Simulation summary

* hexagonal Nb5Si3 (niobium silicide) (P63/mcm, #193), Hf-for-Nb substitution (8-fold site), 5% Hf: r2SCAN-L near-Fermi-level density of states (DOS, window half-width ≈ 0.4 eV) 0.731 states/eV per atom
* tetragonal Ta-Ir-Co compound TaIrCo6 (P4/mmm, #123), neutral Ta-on-Ir antisite defect, 32-atom cell: EV93 near-Fermi-level density of states (DOS, window half-width ≈ 0.4 eV) 1.119 states/eV per atom, spin polarisation in the vicinity of the Fermi level -33.94 %, net spin magnetic moment per cell 25.31 μ_B, largest local spin magnetic moment μ_spin 1.298 μ_B
* orthorhombic La2RhPt3Si4 (lanthanum rhodium platinum silicide) (C222, #21), Sc-for-La substitution, 1 in 6: DFT-r2SCAN near-Fermi-level density of states (DOS, window half-width ≈ 0.4 eV) 0.480 states/eV per atom
* tetragonal Mg-Pd-Zn compound MgPd4Zn3 (P4/mmm, #123), Pb-for-Mg substitution, 25% Pb: mBEEF near-Fermi-level density of states (DOS, window half-width ≈ 0.4 eV) 0.245 states/eV per atom
* rock salt HfN (Fm-3m, #225), Ag-for-Hf substitution, 1 in 27: DFT-HSE06 (remark: doubtful) near-Fermi-level density of states (DOS, window half-width ≈ 0.4 eV) 0.216 states/eV per atom
* orthorhombic LaOs2B2 (lanthanum osmium boride) (Fddd, #70), Ga-for-B substitution, 1 in 12: r2SCAN+D3(BJ)+SOC near-Fermi-level density of states (DOS, window half-width ≈ 0.4 eV) 0.446 states/eV per atom
* Ta3Mo2 (R-3m): r2SCAN+D3(BJ) near-Fermi-level density of states (DOS, window half-width ≈ 0.4 eV) 0.713 states/eV per atom
* tetragonal Mg-Sc-Pd compound MgSc3Pd12 (P4/mmm, #123), neutral missing Sc atom (site 2 of 2), 32-atom cell: DFT-PBEsol near-Fermi-level density of states (DOS, window half-width ≈ 0.4 eV) 0.827 states/eV per atom
* Nb3Mo3AgAl (R3), neutral Nb-on-Ag antisite, 32-atom cell: DFT-r2SCAN near-Fermi-level density of states (DOS, window half-width ≈ 0.4 eV) 0.952 states/eV per atom
* tetragonal Mg-In-Al compound Mg6InAl (P4/mmm, #123), Sn-for-Mg substitution (next to 4 In and 8 Mg), 1 in 24: DFT-HSE06 near-Fermi-level density of states (DOS, window half-width ≈ 0.4 eV) 0.369 states/eV per atom
* tetragonal YPt5As (yttrium platinum arsenide) (P4/mmm, #123): r2SCAN+SOC near-Fermi-level density of states (DOS, window half-width ≈ 0.4 eV) 0.257 states/eV per atom
* tetragonal Ni5GeS2 (I4/mmm, #139), neutral Ni-on-Ge antisite defect, 32-atom cell: r2SCAN+rVV10 (remark: doubtful) near-Fermi-level density of states (DOS, window half-width ≈ 0.4 eV) 0.574 states/eV per atom, net spin magnetic moment per cell 5.844 μ_B
* ScRh2Pt (P4/mmm): DFT-HSE06 near-Fermi-level density of states (DOS, window half-width ≈ 0.4 eV) 0.577 states/eV per atom, Voigt–Reuss–Hill shear modulus 114.6 GPa, VRH-averaged elastic modulus E 291.8 GPa, elastic modulus C11 326.0 GPa, elastic modulus C12 153.7 GPa, elastic modulus C13 162.8 GPa
* trigonal VWTaC3 (vanadium tungsten tantalum carbide) (P3m1, #156), Ti-for-vanadium substitution, 1 in 4: DFT-HSE06 near-Fermi-level density of states (DOS, window half-width ≈ 0.4 eV) 0.321 states/eV per atom
* rhombohedral Sc2HfN2 (scandium hafnium nitride) (R-3m, #166), neutral missing N atom, 35-atom cell: DFT-HSE06 near-Fermi-level density of states (DOS, window half-width ≈ 0.4 eV) 0.457 states/eV per atom
* tetragonal La-Au-Ga compound La2AuGa7 (P-4m2, #115), neutral native La interstitial, 30-atom cell: DFT-PBEsol near-Fermi-level density of states (DOS, window half-width ≈ 0.4 eV) 0.381 states/eV per atom